Si impurity at the Σ9 (114)[1-10] symmetric tilt grain boundary in body-centered cubic Mo, one segregated atom for every 0.84 nm² of boundary
functional: DFT (PBEsol)
remark: only its sign in r2SCAN was checked against measurements
Rice-Wang change in cleavage work per impurity atom (negative when embrittling), impurity left in place on cleavage: -0.41 eV